Crystal	Symmetry	Method	D(E) averaged from about 0.2 eV below to about 0.2 eV above EF [states/eV per atom]	avg. Fermi velocity vF [10⁵ m/s]	Polarization-averaged intraband plasma energy [eV]	(ρλ)_avg over directions [10⁻¹⁶ Ω m²]
Al₂Ni	Fm3̄m	GGA-PBEsol	0.431	8.927	8.002	7.212